Computed values

Task: estimate the PET-OMat-S (machine-learned potential) result for trigonal In₅GaN₆ (No. 156).
Answer: ΔEf -0.02 eV/atom

Q: What does DFT-r2SCAN give for rhombohedral Cu₄GaAl₇ (No. 160) (remark: doubtful: it includes the strain energy of another functional's geometry)?
A: The ΔEf is -0.19 eV/atom.

Task: estimate the DFT-r2SCAN result for orthorhombic W₂CuPt (No. 25).
Answer: ΔEf 0.06 eV/atom

Task: estimate the PET-MAD-S 1.6 (machine-learned potential) result for orthorhombic NaScBi₂Sb₂ (No. 38).
Answer: ΔEf -0.38 eV/atom

Task: estimate the DFT-PBE result for monoclinic Y₂HfTiO₇ (No. 8).
Answer: ΔEf -3.34 eV/atom

Task: estimate the RPBE result for In2NP (P3m1) (remark: doubtful: it includes the strain energy of another functional's geometry).
Answer: ΔEf 0.18 eV/atom

Task: estimate the DFT-PBE result for Ti2MoIrSi4 (Pm).
Answer: ΔEf -0.51 eV/atom

Task: estimate the PET-OMAD-S+D3(BJ) (machine-learned potential) result for InAlSb2 (P-4m2).
Answer: ΔEf 0.00 eV/atom

Q: What does DFT-PBEsol give for La3Hg (P63/mmc)?
A: The ΔEf is -0.25 eV/atom.

Task: estimate the revPBE result for monoclinic CdGeSi₂O₇ (No. 5).
Answer: ΔEf -1.86 eV/atom

Task: estimate the MACE-MPA-0 (machine-learned potential) result for RuCoSi4 (R-3m).
Answer: ΔEf -0.36 eV/atom

Q: What does DFT-PBE give for monoclinic AlInGa₂O₆ (No. 8)?
A: The ΔEf is -1.98 eV/atom.

Task: estimate the DFT-PBE result for rhombohedral LiSnTeSe (No. 160).
Answer: ΔEf -0.58 eV/atom

Q: What does DFT-PBEsol give for rhombohedral NaLiNb₂O₆ (No. 146)?
A: The ΔEf is -2.67 eV/atom.

Task: estimate the revPBE result for tetragonal Zr₂PtAg (No. 123) (remark: doubtful: it includes the strain energy of another functional's geometry).
Answer: ΔEf -0.45 eV/atom

Q: What does DFT-r2SCAN give for trigonal ZrHf₂C₃ (No. 164) (remark: doubtful: it includes the strain energy of another functional's geometry)?
A: The ΔEf is -1.14 eV/atom.

Task: estimate the DFT-PBEsol result for BaCaSn2O6 (Amm2).
Answer: ΔEf -2.24 eV/atom

Task: estimate the DFT-PBE result for hexagonal TaMoS₂Se₂ (No. 187) (remark: doubtful: it includes the strain energy of another functional's geometry).
Answer: ΔEf -0.86 eV/atom

Task: estimate the DFT-r2SCAN result for anatase titania (No. 141) (remark: doubtful: it includes the strain energy of another functional's geometry).
Answer: ΔEf -3.37 eV/atom
In the lab, it shows a formation enthalpy of -224.6 kcal/mol (anatase, 298 K).

Task: estimate the DFT (LDA) result for tetragonal Ca₆PAsCl₆ (No. 123) (remark: doubtful: it includes the strain energy of another functional's geometry).
Answer: ΔEf -2.17 eV/atom

Q: What does optB88-vdW give for trigonal W₂MoTaS₈ (No. 156) (remark: doubtful: it includes the strain energy of another functional's geometry)?
A: The ΔEf is -1.04 eV/atom.

Q: What does MACE-MPA-0 (machine-learned potential) give for orthorhombic SnGeSi₂O₈ (No. 44)?
A: The ΔEf is -2.20 eV/atom.

Q: What does DFT-PBE give for tetragonal zirconium orthosilicate (No. 115) (remark: doubtful: it includes the strain energy of another functional's geometry)?
A: The ΔEf is -2.56 eV/atom.
Experiment gives ZrSiO4 (tetragonal, I41/amd) a formation enthalpy of -486.4 kcal/mol (298 K).

Task: estimate the DFT-PBE result for cubic ZnV₂Se₄ (No. 227).
Answer: ΔEf -0.65 eV/atom

Task: estimate the WC result for inverse perovskite Ca₃SnO (remark: doubtful: it includes the strain energy of another functional's geometry).
Answer: ΔEf -1.70 eV/atom

Q: What does MACE-MPA-0+D3(BJ) (machine-learned potential) give for monoclinic W₂Mo₂S₇Se (No. 8)?
A: The ΔEf is -0.93 eV/atom.

Q: What does DFT-PBEsol give for orthorhombic WNbO₄ (No. 65) (remark: doubtful: it includes the strain energy of another functional's geometry)?
A: The ΔEf is -2.26 eV/atom.

Q: What does revTPSS give for monoclinic In₂AsN (No. 8) (remark: doubtful: it includes the strain energy of another functional's geometry)?
A: The ΔEf is 0.06 eV/atom.

Q: What does SevenNet-0 (machine-learned potential) give for monoclinic Cu₂Mn₂AsSb (No. 11)?
A: The ΔEf is 0.02 eV/atom.

Task: estimate the DFT-PBEsol result for Fe5Pt3 (Im-3m).
Answer: ΔEf -0.03 eV/atom

Q: What does SCAN give for orthorhombic TiW₂NbO₈ (No. 47) (remark: doubtful: it includes the strain energy of another functional's geometry)?
A: The ΔEf is -2.50 eV/atom.

Q: What does DFT-PBEsol give for orthorhombic BaCaZr₂O₆ (No. 65) (remark: doubtful: it includes the strain energy of another functional's geometry)?
A: The ΔEf is -3.44 eV/atom.